| compound | space group | system | theory | remark | strain energy E$_s$ [meV atom⁻¹] | shear stress σ$_s$ [GPa] |
|---|---|---|---|---|---|---|
| β-Zn$_2$V$_2$O$_7$ | C2/m | +3.6% [010]/[100] shear strain | PET-OMat-S (machine-learned potential) | - | -5.571 | -0.880 |
| V$_2$CoGa | Immm | +1.12% [001]/[010] shear strain | MACE-MPA-0 (machine-learned potential) | doubtful: it relaxed to a cell whose proportions differ from the given one's by over 8% | 0.443 | 0.996 |